Simulation summary

crystal & space group & method & hole effective mass along a direction 10° from [011] [mₑ] & hole effective mass along a direction 15° from [01−1] [mₑ] & hole effective mass at 8° from the normal to the bc plane [mₑ] \\
\hline
Bi4MgO8 & #1 & r²SCAN & 0.46 & 2.3 & 7.5 \\